DFT results

Calculations on an isolated C⁰–K⁰ atom pair (lowest electronic state found, relative to the separated-atom limit) with scalar-relativistic LDA (remark: not checked against measurements) yield an interatomic potential at 0.1 Å of 8549.9 eV, an interatomic potential at 0.125 Å of 6015.2 eV, an interatomic potential at 0.15 Å of 4454.8 eV, an interatomic potential at 0.2 Å of 2673.3 eV, an interatomic potential at 0.25 Å of 1706.4 eV and an interatomic potential at 0.3 Å of 1134.9 eV.
Calculations on an isolated Pd⁰–In⁰ atom pair (lowest electronic state found, relative to the separated-atom limit) with scalar-relativistic Hartree-Fock (remark: not checked against measurements) yield an interatomic potential at 0.35 Å of 8726.4 eV, an interatomic potential at 0.4 Å of 6009.1 eV, an interatomic potential at 0.45 Å of 4333.8 eV, an interatomic potential at 0.5 Å of 3221.9 eV, an interatomic potential at 0.6 Å of 1843.5 eV and an interatomic potential at 0.7 Å of 1054.1 eV.